Calculated properties

crystal	space group	system	theory	remark	result
Ba3Sc2Bi4	C2/m, monoclinic	-	r2SCAN meta-GGA	doubtful	m_h* (harmonic average over directions) 0.593 m_e
Ag4WO5	I4/m, tetragonal	-2% isotropic strain within the (001) plane	PET-OMat-S (machine-learned potential)	-	strain energy 3.083 meV atom⁻¹; ⟨σ_∥⟩ (tension positive) -1.769 GPa